DFT results

Calculations on a (001) slab of Cr2TeO6 in P4_2/mnm (4.6 Å film) with HSE03 yield a calculated E_g of 2.3 eV.

Calculations on the (110) surface of Ti2FePt in P4/mmm (4.0 Å film) with DFT (PBEsol) yield a calculated E_g of 0.0 eV.

With LAK, we obtain for HfO2 in P42/nmc a calculated E_g of 5.5 eV. Experiment gives HfO2 (phase not stated) a band gap of 6.0 eV.

Calculations on a (10-10) slab of intermetallic CrIr2 in P-62m (18.5 Å film) with DFT (PBEsol) yield a calculated E_g of 0.0 eV.

Calculations on a (11-20) film of CaNiSi2 (calcium nickel silicide) (about 8 Å thick (on the ordered crystal's own axes), with La for the outermost Ca) with HSE03+SOC yield a calculated E_g of 0.0 eV.

With hybrid DFT (HSE06), we obtain for RbIF in I4/mmm a calculated E_g of 2.4 eV.

Calculations on Rb2SrSn2S4 in C2/m with GW (G₀W₀@HSE06) yield a calculated E_g of 2.0 eV.

With DFT (r2SCAN), we obtain for a (100) slab of Sc5PSe4 in I4/m (4.3 Å film) a calculated E_g of 0.0 eV.

Calculations on RbKZnGe (rubidium potassium zinc germanide) in Amm2 with evGW0@r2SCAN yield a calculated E_g of 1.1 eV.

With DFT (PBEsol), we obtain for intermetallic La2Pd4Pt2Ga in C2/m a calculated E_g of 0.0 eV.

Calculations on a sheet of TiP2O6F2 in P-3 (1 layer) with LDA+U yield a calculated E_g of 3.6 eV.

Calculations on Sc2CrO6 (scandium chromium oxide) in I-42m with GW (G₀W₀@r2SCAN) yield a calculated E_g of 3.7 eV.